Calculated properties

We ran DFT-PBEsol on InAl5As6 in P3m1 and found that its hole conductivity effective mass (directional harmonic mean) is 0.245 m_e.
We ran MACE-MPA-0 (machine-learned potential) on B2 TiAu in Pm-3m and found that its C<sub>11</sub> is 123.0 GPa, its C<sub>12</sub> is 124.0 GPa and its C<sub>44</sub> is 70.73 GPa.
When CdSnSTe in P3m1 is calculated with DFT (r2SCAN), the CBM effective mass is 0.41 m_e.
We ran optB88-vdW on Al<sub>3</sub>B<sub>5</sub>N<sub>8</sub> in Cm (uniaxial [100] strain of -2%) and found that its CBM effective mass is 0.42 m_e.